Relaxed structures from a DFT study of interstitial Mo in Bi3SbTe6 (R-3m)

They can include metastable forms and reference structures, such as a clean host or a free molecule. Learned potentials proposed many of the starting structures, and made any amorphous part.

A periodic cell (Bi36MoSb12Te72, charge -1, atomic moments summing to 0.8 μB), relaxed in r2SCAN+rVV10 with forces of up to 0.11 eV/Å left:
121
Lattice="-4.3691 -12.6126 10.4233 -13.1074 2.5225 10.4233 -13.1074 -2.5225 -10.4233" pbc="T T T"
Te -13.087 -2.514 -10.374
Te -15.35 -3.824 -6.653
Te -11.021 -3.736 -6.525
Te -15.322 -6.269 -3.767
Te -8.745 -2.735 -3.777
Te -13.171 -2.496 -3.785
Te -17.493 -2.596 -3.723
Bi -15.279 -8.815 -2.059
Bi -13.155 -5.037 -2.073
Bi -6.515 -1.301 -2.052
Bi -19.683 -1.282 -2.023
Bi -15.336 -1.273 -2.005
Bi -10.999 -1.299 -2.037
Sb -8.764 -5.063 -1.865
Sb -17.533 -5.038 -1.942
Te -19.672 -11.359 0.021
Te -15.285 -11.336 0.027
Te -21.862 -7.571 0.02
Te -17.471 -7.573 0.021
Te -13.1 -7.56 0.032
Te -19.632 -3.812 -0.001
Te -15.267 -3.819 -0.001
Te -13.099 -0.016 -0.016
Te -8.74 -0.022 -0.005
Te -4.398 -0.025 -0.011
Te -8.753 -7.58 0.054
Te -10.951 -3.779 0.061
Te -6.536 -3.773 0.063
Te -17.505 -0.022 0.071
Sb -17.477 -10.084 2.036
Bi -19.668 -13.868 2.072
Bi -15.257 -13.844 2.06
Bi -21.844 -10.099 2.062
Bi -13.106 -10.088 2.077
Bi -24.052 -6.278 2.086
Bi -19.635 -6.282 2.064
Bi -15.293 -6.302 2.076
Bi -10.919 -6.299 2.076
Bi -6.573 -6.299 2.064
Bi -26.221 -2.567 2.083
Bi -17.434 -2.568 2.06
Sb -13.084 -2.525 2.054
Bi -8.738 -2.538 2.058
Sb -4.38 -2.528 2.061
Sb -21.816 -2.487 2.242
Te -21.866 -12.622 3.829
Te -17.495 -12.556 3.755
Te -24.11 -8.866 3.754
Te -19.62 -8.872 3.755
Te -15.369 -8.87 3.78
Te -10.869 -8.872 3.791
Te -6.607 -8.874 3.771
Te -13.129 -4.982 3.794
Te -8.748 -5.046 3.845
Te -4.376 -4.991 3.781
Te -15.241 -1.299 3.767
Te -10.994 -1.284 3.768
Te -6.506 -1.296 3.778
Te -13.12 -12.612 3.866
Te -21.847 -5.169 3.929
Te -26.241 -5.062 3.854
Te -17.504 -5.064 3.858
Te -19.59 -1.231 3.88
Mo -21.847 -2.529 4.883
Te -21.864 -7.647 6.64
Te -13.114 -7.571 6.619
Te -4.36 -7.557 6.638
Te -23.811 -3.66 6.599
Te -19.858 -3.68 6.649
Te -17.408 0.04 6.63
Te -8.738 -0.001 6.633
Te -24.108 -11.337 6.703
Te -19.625 -11.33 6.702
Te -15.353 -11.344 6.685
Te -10.858 -11.329 6.688
Te -6.59 -11.311 6.705
Te -26.202 -7.606 6.663
Te -17.5 -7.626 6.687
Te -8.731 -7.628 6.699
Te -15.259 -3.748 6.655
Te -10.975 -3.743 6.696
Te -6.489 -3.748 6.701
Te -13.082 -0.057 6.705
Bi -21.876 -10.126 8.417
Sb -17.496 -10.1 8.404
Bi -13.126 -10.097 8.393
Sb -8.745 -10.097 8.42
Bi -4.365 -10.076 8.416
Bi -24.047 -6.362 8.357
Bi -19.727 -6.353 8.376
Bi -15.301 -6.283 8.373
Bi -10.946 -6.312 8.399
Bi -6.55 -6.309 8.418
Bi -17.448 -2.487 8.351
Bi -8.743 -2.525 8.407
Bi -15.271 1.262 8.428
Bi -10.917 1.254 8.414
Sb -26.235 -10.147 8.476
Sb -13.061 -2.498 8.476
Te -26.212 -12.562 10.427
Te -24.043 -8.793 10.432
Te -19.67 -8.818 10.408
Te -15.299 -8.831 10.421
Te -10.935 -8.836 10.433
Te -17.507 -5.043 10.419
Te -13.123 -5.047 10.433
Te -15.322 -1.282 10.412
Te -10.954 -1.279 10.422
Sb -13.103 -7.56 12.443
Bi -10.919 -11.351 12.471
Bi -24.048 -11.289 12.484
Bi -19.658 -11.348 12.491
Bi -15.289 -11.336 12.456
Bi -17.47 -7.572 12.464
Sb -21.838 -7.546 12.474
Bi -15.298 -3.785 12.48
Te -17.475 -10.093 14.235
Te -21.842 -10.022 14.184
Te -13.121 -10.029 14.175
Te -15.252 -6.343 14.184
Te -15.23 -8.796 17.128

A periodic cell (Bi36MoSb12Te72, charge +2, atomic moments summing to 1.7 μB), relaxed in r2SCAN+rVV10:
121
Lattice="-4.3691 -12.6126 10.4233 -13.1074 2.5225 10.4233 -13.1074 -2.5225 -10.4233" pbc="T T T"
Te -13.082 -2.519 -10.35
Te -15.347 -3.826 -6.656
Te -10.979 -3.745 -6.558
Te -15.328 -6.267 -3.702
Te -8.735 -2.722 -3.661
Te -17.498 -2.606 -3.682
Te -13.172 -2.495 -3.745
Bi -15.253 -8.809 -2.057
Bi -13.142 -4.982 -2.011
Bi -19.687 -1.282 -2
Bi -15.337 -1.255 -1.975
Bi -11.009 -1.256 -1.974
Bi -6.458 -1.246 -1.959
Sb -17.526 -5.027 -1.933
Sb -8.732 -5.036 -1.711
Te -13.086 -7.556 0.038
Te -19.635 -3.803 0.026
Te -15.28 -3.794 0.04
Te -13.1 -0.007 0.01
Te -8.74 -0.022 0.021
Te -4.381 -0.015 0.023
Te -19.661 -11.354 0.052
Te -15.283 -11.342 0.072
Te -21.847 -7.563 0.054
Te -17.469 -7.572 0.072
Te -8.74 -7.586 0.08
Te -10.94 -3.777 0.076
Te -6.536 -3.778 0.074
Te -17.5 -0.013 0.075
Bi -15.249 -13.774 2.023
Sb -17.475 -10.081 2.05
Bi -24.138 -6.337 2.017
Bi -19.566 -6.332 2.026
Bi -26.243 -2.6 2.048
Bi -19.645 -13.844 2.095
Bi -21.851 -10.099 2.075
Bi -13.099 -10.06 2.082
Bi -15.265 -6.316 2.08
Bi -10.905 -6.292 2.113
Bi -6.558 -6.301 2.107
Bi -17.464 -2.607 2.055
Sb -13.088 -2.518 2.104
Bi -8.731 -2.525 2.099
Sb -4.369 -2.516 2.112
Sb -21.865 -2.551 2.242
Te -21.85 -12.613 3.835
Te -13.106 -12.58 3.849
Te -17.468 -12.541 3.77
Te -24.111 -8.869 3.756
Te -19.598 -8.864 3.762
Te -15.351 -8.862 3.782
Te -10.85 -8.861 3.801
Te -6.598 -8.867 3.791
Te -26.236 -5.065 3.83
Te -21.852 -5.094 3.844
Te -17.456 -5.065 3.838
Te -13.103 -4.965 3.801
Te -4.37 -4.977 3.803
Te -15.237 -1.302 3.768
Te -10.977 -1.28 3.786
Te -6.494 -1.287 3.792
Te -8.729 -5.037 3.86
Te -19.57 -1.213 3.91
Mo -21.836 -2.506 5.009
Te -24.111 -11.334 6.738
Te -19.614 -11.326 6.738
Te -15.36 -11.329 6.741
Te -10.85 -11.322 6.748
Te -6.602 -11.309 6.746
Te -26.196 -7.624 6.721
Te -21.85 -7.638 6.68
Te -17.505 -7.644 6.73
Te -13.114 -7.569 6.676
Te -8.733 -7.636 6.74
Te -4.364 -7.567 6.685
Te -10.988 -3.753 6.738
Te -6.496 -3.754 6.746
Te -15.255 -3.748 6.726
Te -13.095 -0.072 6.74
Te -17.409 0.041 6.688
Te -8.748 -0.012 6.675
Te -23.858 -3.686 6.75
Te -19.836 -3.696 6.755
Bi -21.863 -10.142 8.445
Bi -13.109 -10.087 8.438
Bi -4.368 -10.08 8.439
Bi -23.993 -6.377 8.415
Bi -15.328 -6.317 8.39
Bi -10.931 -6.321 8.429
Bi -6.55 -6.317 8.438
Bi -17.449 -2.468 8.405
Bi -8.75 -2.533 8.422
Bi -10.921 1.251 8.424
Sb -26.222 -10.147 8.49
Sb -17.483 -10.108 8.462
Sb -8.732 -10.083 8.465
Bi -19.71 -6.4 8.469
Sb -13.077 -2.509 8.485
Bi -15.252 1.28 8.456
Te -19.664 -8.822 10.439
Te -17.496 -5.034 10.448
Te -26.212 -12.581 10.455
Te -24.027 -8.814 10.465
Te -15.299 -8.83 10.457
Te -10.926 -8.833 10.467
Te -13.116 -5.044 10.481
Te -15.301 -1.271 10.464
Te -10.951 -1.276 10.451
Bi -19.665 -11.357 12.533
Bi -24.091 -11.303 12.487
Bi -15.29 -11.335 12.484
Bi -10.916 -11.34 12.5
Sb -21.833 -7.551 12.524
Bi -17.467 -7.575 12.494
Sb -13.113 -7.583 12.468
Bi -15.317 -3.803 12.511
Te -17.467 -10.089 14.247
Te -21.847 -10.022 14.191
Te -13.112 -10.026 14.191
Te -15.235 -6.354 14.2
Te -15.23 -8.797 17.169

A periodic cell (Bi36MoSb12Te72), relaxed in r2SCAN+rVV10:
121
Lattice="-4.3691 -12.6126 10.4233 -13.1074 2.5225 10.4233 -13.1074 -2.5225 -10.4233" pbc="T T T"
Te -13.078 -2.512 -10.354
Te -15.349 -3.819 -6.659
Te -11.031 -3.709 -6.493
Te -15.333 -6.271 -3.708
Te -8.741 -2.767 -3.719
Te -17.497 -2.6 -3.676
Te -13.188 -2.488 -3.75
Bi -15.273 -8.821 -2.025
Bi -13.148 -5.001 -2.029
Bi -19.683 -1.28 -1.986
Bi -15.333 -1.259 -1.97
Bi -10.994 -1.284 -2.012
Bi -6.488 -1.282 -2.01
Sb -17.519 -5.032 -1.92
Sb -8.737 -5.05 -1.78
Te -19.67 -11.359 0.036
Te -15.281 -11.341 0.047
Te -21.851 -7.568 0.042
Te -17.468 -7.574 0.039
Te -13.084 -7.556 0.031
Te -19.637 -3.808 0.033
Te -15.263 -3.807 0.013
Te -13.086 -0.015 -0.003
Te -8.739 -0.027 0.009
Te -4.395 -0.024 0.009
Te -8.738 -7.593 0.078
Te -10.945 -3.772 0.078
Te -6.53 -3.773 0.076
Te -17.505 -0.02 0.085
Sb -17.475 -10.084 2.028
Bi -19.658 -13.859 2.079
Bi -15.259 -13.838 2.059
Bi -21.849 -10.101 2.066
Bi -13.104 -10.088 2.066
Bi -24.064 -6.299 2.078
Bi -19.622 -6.302 2.065
Bi -15.289 -6.306 2.063
Bi -10.91 -6.299 2.087
Bi -6.562 -6.302 2.086
Bi -26.207 -2.556 2.092
Bi -17.499 -2.557 2.096
Sb -13.09 -2.525 2.063
Bi -8.734 -2.534 2.08
Sb -4.376 -2.526 2.077
Sb -21.881 -2.549 2.284
Te -19.599 -8.873 3.749
Te -21.855 -12.617 3.823
Te -13.107 -12.599 3.85
Te -17.479 -12.539 3.753
Te -24.106 -8.873 3.754
Te -15.359 -8.867 3.759
Te -10.854 -8.869 3.778
Te -6.602 -8.871 3.772
Te -26.22 -5.053 3.841
Te -17.475 -5.061 3.841
Te -13.112 -4.97 3.777
Te -8.733 -5.042 3.846
Te -4.363 -4.978 3.786
Te -15.237 -1.289 3.76
Te -10.985 -1.284 3.769
Te -6.491 -1.29 3.78
Te -21.838 -5.186 3.925
Te -19.537 -1.192 3.977
Mo -21.837 -2.521 4.888
Te -24.11 -11.34 6.745
Te -19.616 -11.326 6.74
Te -15.359 -11.334 6.727
Te -10.857 -11.332 6.73
Te -6.602 -11.31 6.741
Te -21.855 -7.663 6.675
Te -26.204 -7.627 6.715
Te -17.497 -7.639 6.726
Te -13.116 -7.572 6.666
Te -8.736 -7.64 6.733
Te -4.362 -7.567 6.675
Te -6.495 -3.751 6.744
Te -23.809 -3.662 6.703
Te -19.875 -3.668 6.704
Te -15.258 -3.749 6.709
Te -10.984 -3.748 6.736
Te -13.093 -0.068 6.744
Te -17.395 0.044 6.677
Te -8.745 -0.009 6.681
Sb -17.485 -10.096 8.447
Bi -13.114 -10.092 8.424
Bi -4.361 -10.078 8.437
Bi -24.008 -6.374 8.396
Bi -19.711 -6.36 8.411
Bi -15.298 -6.292 8.407
Bi -10.934 -6.314 8.426
Bi -6.545 -6.312 8.435
Bi -17.437 -2.473 8.395
Bi -8.743 -2.525 8.437
Bi -10.914 1.254 8.438
Sb -26.221 -10.138 8.501
Bi -21.864 -10.133 8.451
Sb -8.736 -10.092 8.452
Sb -13.07 -2.506 8.496
Bi -15.256 1.277 8.458
Te -24.03 -8.794 10.44
Te -19.661 -8.806 10.419
Te -15.297 -8.832 10.446
Te -17.501 -5.037 10.438
Te -15.317 -1.278 10.435
Te -10.963 -1.285 10.446
Te -26.212 -12.582 10.463
Te -10.931 -8.838 10.454
Te -13.117 -5.047 10.457
Sb -13.106 -7.569 12.449
Bi -24.068 -11.354 12.522
Bi -19.66 -11.353 12.506
Bi -15.289 -11.341 12.47
Bi -10.92 -11.349 12.485
Sb -21.841 -7.554 12.485
Bi -17.47 -7.571 12.479
Bi -15.295 -3.788 12.493
Te -17.463 -10.087 14.232
Te -21.834 -10.026 14.182
Te -13.111 -10.021 14.175
Te -15.23 -6.348 14.182
Te -15.228 -8.799 17.168

A periodic cell (Bi36MoSb12Te72, charge +1, atomic moments summing to 2.5 μB), relaxed in r2SCAN+rVV10:
121
Lattice="-4.3691 -12.6126 10.4233 -13.1074 2.5225 10.4233 -13.1074 -2.5225 -10.4233" pbc="T T T"
Te -13.093 -2.522 -10.366
Te -15.358 -3.834 -6.666
Te -11.021 -3.735 -6.524
Te -13.173 -2.509 -3.761
Te -15.337 -6.274 -3.719
Te -8.745 -2.703 -3.701
Te -17.499 -2.604 -3.691
Bi -15.265 -8.814 -2.067
Bi -13.155 -5.021 -2.025
Bi -19.683 -1.277 -2.008
Bi -15.326 -1.263 -1.991
Bi -11.01 -1.275 -1.998
Bi -6.469 -1.261 -1.994
Sb -17.533 -5.024 -1.927
Sb -8.751 -5.051 -1.785
Te -19.667 -11.356 0.041
Te -21.852 -7.565 0.045
Te -13.1 -7.565 0.037
Te -19.632 -3.803 0.023
Te -15.279 -3.799 0.039
Te -6.548 -3.786 0.046
Te -13.099 -0.015 0.008
Te -8.741 -0.025 0.008
Te -4.387 -0.017 0.006
Te -15.288 -11.352 0.063
Te -17.48 -7.567 0.064
Te -8.748 -7.582 0.057
Te -10.94 -3.785 0.054
Te -17.496 -0.009 0.07
Bi -15.25 -13.796 2.041
Sb -17.488 -10.088 2.049
Bi -24.112 -6.309 2.043
Bi -19.581 -6.312 2.042
Bi -17.414 -2.592 2.035
Bi -19.659 -13.855 2.088
Bi -21.856 -10.102 2.074
Bi -13.109 -10.072 2.088
Bi -15.282 -6.315 2.087
Bi -10.915 -6.296 2.1
Bi -6.567 -6.303 2.085
Bi -26.231 -2.591 2.059
Sb -13.084 -2.522 2.09
Bi -8.737 -2.534 2.078
Sb -4.38 -2.527 2.083
Sb -21.801 -2.498 2.244
Te -21.861 -12.623 3.834
Te -17.481 -12.547 3.766
Te -24.113 -8.868 3.755
Te -19.608 -8.866 3.761
Te -15.363 -8.867 3.787
Te -10.858 -8.86 3.795
Te -6.601 -8.865 3.78
Te -26.243 -5.066 3.837
Te -17.465 -5.058 3.845
Te -13.108 -4.976 3.798
Te -8.737 -5.042 3.848
Te -4.376 -4.984 3.786
Te -15.225 -1.303 3.767
Te -10.974 -1.285 3.78
Te -6.503 -1.295 3.778
Te -19.613 -1.236 3.827
Te -13.108 -12.594 3.85
Te -21.854 -5.129 3.882
Mo -21.874 -2.519 4.997
Te -24.109 -11.331 6.73
Te -19.619 -11.326 6.727
Te -15.363 -11.329 6.726
Te -10.854 -11.32 6.722
Te -6.598 -11.307 6.726
Te -26.209 -7.623 6.707
Te -21.864 -7.628 6.662
Te -17.502 -7.641 6.722
Te -13.112 -7.569 6.656
Te -8.734 -7.63 6.723
Te -4.368 -7.567 6.667
Te -23.896 -3.708 6.711
Te -19.822 -3.705 6.713
Te -15.248 -3.749 6.706
Te -10.978 -3.747 6.729
Te -6.496 -3.75 6.734
Te -13.088 -0.067 6.728
Te -17.419 0.031 6.655
Te -8.741 -0.006 6.662
Bi -21.863 -10.12 8.431
Sb -17.484 -10.099 8.446
Bi -13.111 -10.088 8.418
Sb -8.735 -10.084 8.442
Bi -4.367 -10.08 8.43
Bi -24.031 -6.361 8.399
Bi -19.721 -6.375 8.432
Bi -15.314 -6.305 8.381
Bi -10.934 -6.314 8.418
Bi -6.552 -6.314 8.428
Bi -17.441 -2.477 8.385
Bi -8.742 -2.524 8.42
Bi -15.258 1.274 8.433
Bi -10.914 1.254 8.421
Sb -26.223 -10.148 8.493
Sb -13.062 -2.501 8.486
Te -19.667 -8.822 10.439
Te -15.298 -8.833 10.447
Te -17.5 -5.04 10.435
Te -15.306 -1.27 10.446
Te -10.952 -1.276 10.442
Te -26.214 -12.577 10.451
Te -24.035 -8.814 10.467
Te -10.929 -8.836 10.453
Te -13.111 -5.044 10.468
Bi -24.056 -11.262 12.459
Bi -19.655 -11.349 12.515
Bi -15.292 -11.339 12.476
Bi -10.923 -11.347 12.489
Bi -17.47 -7.577 12.481
Sb -13.114 -7.578 12.46
Sb -21.836 -7.55 12.506
Bi -15.312 -3.801 12.495
Te -17.466 -10.089 14.245
Te -21.841 -10.014 14.186
Te -13.115 -10.03 14.186
Te -15.241 -6.352 14.192
Te -15.228 -8.796 17.157

A periodic cell (Bi36MoSb12Te72, charge +3, atomic moments summing to 2.6 μB), relaxed in r2SCAN+rVV10:
121
Lattice="-4.3691 -12.6126 10.4233 -13.1074 2.5225 10.4233 -13.1074 -2.5225 -10.4233" pbc="T T T"
Te -15.322 -3.818 -6.68
Te -17.466 -2.596 -3.769
Te -13.133 -2.5 -3.795
Te -15.311 -6.261 -3.743
Te -10.802 -6.236 -3.67
Te -8.73 -2.681 -3.646
Bi -15.27 -8.814 -2.074
Sb -17.474 -5.048 -2.081
Bi -19.675 -1.271 -2.095
Bi -13.124 -4.948 -2.006
Bi -15.319 -1.247 -2.035
Bi -11.016 -1.236 -1.99
Bi -6.446 -1.229 -1.982
Sb -8.726 -5.029 -1.69
Te -19.64 -3.799 -0.06
Te -19.659 -11.352 0.004
Te -15.287 -11.344 0.02
Te -17.472 -7.568 0.027
Te -13.084 -7.554 0.001
Te -21.847 -7.546 0.006
Te -15.291 -3.784 0.004
Te -26.188 -0.007 0.012
Te -17.503 -0.014 0.007
Te -8.741 -0.02 0.004
Te -4.365 -0.006 -0.007
Te -8.741 -7.596 0.069
Te -10.945 -3.77 0.067
Te -6.538 -3.776 0.062
Sb -21.857 -2.535 1.698
Bi -15.252 -13.759 1.985
Bi -21.85 -10.088 2.029
Sb -17.478 -10.076 2.013
Bi -13.103 -10.053 2.047
Bi -24.138 -6.335 1.992
Bi -19.567 -6.333 2
Bi -15.266 -6.319 2.046
Bi -26.237 -2.603 2.021
Bi -17.46 -2.622 2.013
Bi -19.634 -13.84 2.052
Bi -10.909 -6.295 2.103
Bi -6.553 -6.302 2.105
Sb -13.107 -2.519 2.091
Bi -8.73 -2.511 2.107
Sb -4.351 -2.508 2.087
Te -17.459 -12.547 3.738
Te -24.103 -8.856 3.725
Te -19.602 -8.853 3.734
Te -21.848 -4.879 3.654
Te -23.891 -1.324 3.662
Te -19.778 -1.327 3.676
Te -15.273 -1.308 3.749
Te -21.837 -12.603 3.793
Te -13.115 -12.578 3.809
Te -15.351 -8.862 3.751
Te -10.865 -8.867 3.782
Te -6.604 -8.875 3.777
Te -26.249 -5.071 3.801
Te -17.454 -5.067 3.808
Te -13.116 -4.972 3.779
Te -4.363 -4.978 3.775
Te -10.988 -1.279 3.777
Te -6.484 -1.277 3.772
Te -8.737 -5.038 3.852
Mo -21.842 -2.519 5.216
Te -24.091 -11.31 6.646
Te -21.841 -7.601 6.622
Te -13.117 -7.575 6.634
Te -4.361 -7.559 6.635
Te -17.444 0.026 6.636
Te -8.742 -0.003 6.58
Te -19.604 -11.321 6.673
Te -15.356 -11.328 6.701
Te -10.855 -11.324 6.703
Te -6.603 -11.307 6.687
Te -26.19 -7.605 6.677
Te -17.496 -7.634 6.694
Te -8.735 -7.631 6.694
Te -10.992 -3.768 6.66
Te -6.486 -3.768 6.657
Te -15.26 -3.748 6.688
Te -13.117 -0.066 6.656
Te -19.798 -3.718 6.771
Sb -26.219 -10.092 8.34
Sb -13.126 -2.536 8.346
Bi -8.746 -2.533 8.323
Bi -10.926 1.259 8.326
Bi -21.851 -10.128 8.381
Sb -17.482 -10.106 8.418
Bi -13.106 -10.089 8.4
Sb -8.73 -10.08 8.415
Bi -4.373 -10.078 8.385
Bi -23.961 -6.373 8.413
Bi -19.704 -6.42 8.448
Bi -15.321 -6.34 8.379
Bi -10.935 -6.325 8.386
Bi -6.551 -6.318 8.388
Bi -17.453 -2.442 8.412
Bi -15.265 1.284 8.39
Te -26.213 -12.578 10.361
Te -17.48 -12.614 10.404
Te -24.03 -8.827 10.425
Te -19.67 -8.837 10.408
Te -15.299 -8.831 10.426
Te -10.922 -8.829 10.426
Te -17.503 -5.038 10.421
Te -13.109 -5.036 10.439
Te -15.29 -1.261 10.428
Te -10.936 -1.268 10.371
Bi -24.102 -11.281 12.441
Sb -13.115 -7.582 12.435
Bi -19.684 -11.368 12.503
Bi -15.296 -11.34 12.471
Bi -10.912 -11.334 12.468
Sb -21.842 -7.563 12.512
Bi -17.475 -7.579 12.47
Bi -15.318 -3.808 12.468
Te -17.489 -10.098 14.221
Te -21.869 -10.048 14.175
Te -13.109 -10.026 14.163
Te -15.242 -6.355 14.166
Te -15.246 -8.78 17.076

A periodic cell (Bi18MoSb6Te36), relaxed in r2SCAN+rVV10 with forces of up to 0.12 eV/Å left:
61
Lattice="-4.3691 -2.5225 -10.4233 8.7383 5.045 -10.4233 0 -15.1351 0" pbc="T T T"
Te 4.369 -5.009 -20.761
Sb 4.321 -7.565 -18.821
Bi 4.445 -0.002 -18.812
Te 4.347 -10.03 -17.081
Te 2.198 -6.316 -17.077
Te 2.204 1.256 -17.124
Te 4.382 -2.501 -17.033
Te 0.05 -12.641 -14.294
Te 4.417 -12.581 -14.257
Te 0.029 -4.978 -14.26
Te 2.274 -8.755 -14.202
Te 6.555 -8.751 -14.199
Te 4.409 -5.036 -14.201
Te 6.602 -1.2 -14.176
Te 2.115 -1.141 -14.191
Bi -2.142 -11.286 -12.575
Bi 2.239 -11.284 -12.478
Bi 6.592 -11.316 -12.508
Bi 0.072 -7.513 -12.479
Sb 4.411 -7.516 -12.469
Bi -2.142 -3.787 -12.477
Bi 2.207 -3.723 -12.503
Bi 6.589 -3.739 -12.478
Bi 4.36 0.077 -12.47
Sb -0.02 -15.126 -12.447
Te 4.411 -10.059 -10.533
Te 0.029 -10.044 -10.457
Te 2.212 -6.248 -10.533
Te -4.364 -17.615 -10.417
Te 2.172 -13.79 -10.434
Te -2.137 -6.314 -10.441
Te 6.553 -6.281 -10.429
Te 0.012 -2.505 -10.403
Te 4.385 -2.502 -10.414
Te 6.548 1.306 -10.403
Te -2.18 -13.842 -10.342
Bi 2.18 -8.808 -8.506
Bi -2.177 -16.36 -8.374
Bi -0.062 -12.584 -8.4
Sb 4.441 -12.563 -8.39
Bi -2.219 -8.853 -8.402
Bi 6.549 -8.822 -8.395
Sb 0.066 -4.959 -8.401
Bi 4.353 -5.019 -8.386
Bi 2.193 -1.158 -8.383
Bi 6.56 -1.23 -8.37
Te -2.284 -11.377 -6.687
Te -2.06 -3.824 -6.657
Te 2.163 -3.722 -6.693
Te 0.003 -15.093 -6.609
Te 2.185 -11.19 -6.61
Te 0.129 -7.594 -6.627
Te 4.365 0.163 -6.647
Te 4.334 -7.562 -6.543
Mo 2.202 -8.786 -5.042
Te -0.04 -10.087 -3.937
Te 2.16 -6.211 -3.871
Te 2.241 -13.816 -3.756
Te 0.046 -2.6 -3.77
Bi 0.038 -12.557 -2.056
Sb -0.033 -5.017 -2.022

A periodic cell (Bi18MoSb6Te36), relaxed in r2SCAN+rVV10 with forces of up to 0.12 eV/Å left:
61
Lattice="-4.3691 -2.5225 -10.4233 8.7383 5.045 -10.4233 0 -15.1351 0" pbc="T T T"
Sb 4.383 -7.59 -18.867
Bi 4.302 -0.047 -18.813
Te 2.162 -13.856 -17.087
Te 4.374 -10.007 -17.146
Te 2.268 -6.404 -17.04
Te 4.446 -2.509 -17.005
Te 4.413 -12.562 -14.348
Te 2.129 -1.239 -14.303
Te 6.667 -1.221 -14.283
Te 0.06 -12.712 -14.224
Te 2.232 -8.835 -14.153
Te 6.496 -8.778 -14.153
Te 0.017 -5.12 -14.202
Te 4.383 -5.017 -14.232
Bi 4.436 0.047 -12.7
Bi -2.181 -11.374 -12.492
Bi 2.233 -11.399 -12.499
Bi -2.179 -3.797 -12.482
Bi 2.196 -3.775 -12.541
Bi 6.54 -3.743 -12.503
Sb 0.003 -0.02 -12.541
Bi 6.565 3.783 -12.523
Bi 0.026 -7.606 -12.394
Sb 4.369 -7.583 -12.435
Te 4.391 -9.944 -10.562
Te -0.094 -2.583 -10.571
Te -4.247 -10.13 -10.549
Te -2.135 -13.886 -10.441
Te 0.047 -10.158 -10.44
Te -2.209 -6.314 -10.447
Te 2.199 -6.263 -10.433
Te 6.527 -6.237 -10.439
Te 4.37 -2.373 -10.375
Te 2.305 1.198 -10.385
Te 6.452 1.197 -10.412
Te 8.719 5.028 -10.442
Mo 4.364 0.043 -8.679
Sb 4.319 -12.383 -8.408
Bi -2.177 -8.854 -8.418
Bi 2.189 -8.816 -8.419
Bi 6.528 -8.801 -8.421
Sb -0.035 -5.079 -8.433
Bi 1.935 -1.371 -8.366
Bi 6.784 -1.409 -8.366
Bi -2.203 -1.277 -8.403
Bi 0.019 -12.661 -8.334
Bi 4.349 -5.014 -8.334
Te -2.236 -11.392 -6.699
Te 0.021 -7.518 -6.719
Te -2.163 -3.836 -6.722
Te 2.192 -11.337 -6.616
Te 4.358 -7.564 -6.64
Te 2.105 -3.868 -6.62
Te -0.075 -15.121 -6.53
Te 4.369 -0.023 -6.206
Te -0.037 -10.085 -3.798
Te 2.151 -6.287 -3.751
Te -0.038 -2.612 -3.825
Te 2.185 -13.802 -3.737
Sb 0.038 -5.052 -2.101
Bi -0.032 -12.563 -1.974

A periodic cell (Bi18MoSb6Te36, charge -1, atomic moments summing to 0.9 μB), relaxed in r2SCAN+rVV10 with forces of up to 0.14 eV/Å left:
61
Lattice="-4.3691 -2.5225 -10.4233 8.7383 5.045 -10.4233 0 -15.1351 0" pbc="T T T"
Sb 4.389 -7.595 -18.856
Bi 4.342 -0.003 -18.817
Te 2.095 -13.891 -17.134
Te 4.361 -9.998 -17.132
Te 2.263 -6.321 -17.146
Te 4.336 -2.537 -17.059
Te -0.094 -4.943 -14.395
Te 4.409 -12.559 -14.306
Te 0.017 -12.68 -14.227
Te 6.446 -8.765 -14.207
Te 2.207 -8.73 -14.242
Te 4.35 -5.089 -14.232
Te 2.167 -1.19 -14.195
Te 6.662 -1.219 -14.23
Bi -2.181 -11.395 -12.527
Bi 2.219 -11.335 -12.515
Bi 6.592 -11.313 -12.541
Bi -0.019 -7.545 -12.514
Sb 4.333 -7.529 -12.499
Bi 6.57 -3.782 -12.511
Bi 2.171 -3.737 -12.518
Sb 0.066 0.022 -12.475
Bi 4.433 0.052 -12.518
Bi -2.159 -3.77 -12.436
Te -2.161 -13.901 -10.466
Te 2.195 -13.843 -10.536
Te 0.008 -10.053 -10.491
Te 4.388 -10.099 -10.478
Te 2.153 -6.254 -10.453
Te 6.586 -6.3 -10.492
Te -0.036 -2.53 -10.467
Te 4.391 -2.522 -10.543
Te 6.566 1.28 -10.468
Te 8.719 -10.073 -10.406
Te -2.184 -6.324 -10.38
Bi 0.018 -12.566 -8.455
Sb 4.307 -12.627 -8.477
Sb -0.046 -5.052 -8.465
Bi 4.437 -5.058 -8.451
Bi -2.213 -8.817 -8.39
Bi 2.183 -8.787 -8.426
Bi 6.523 -8.832 -8.405
Bi -2.191 -1.269 -8.431
Bi 2.108 -1.308 -8.357
Bi 6.506 -1.263 -8.435
Te -2.215 -11.415 -6.704
Te 2.25 -11.358 -6.722
Te 0.004 -7.52 -6.7
Te -2.13 -3.797 -6.697
Te 4.343 -7.523 -6.638
Te 2.147 -3.851 -6.643
Te 4.356 0.066 -6.6
Te -0.097 -15.061 -6.542
Mo 2.084 -1.274 -5.473
Te 0.038 -10.13 -3.894
Te 0.054 -2.539 -3.941
Te 2.244 1.12 -3.904
Te 2.129 -6.308 -3.787
Bi -0.014 -12.614 -2.128
Sb 0.045 -5.076 -2.053
Te -0.002 -7.519 -0.081
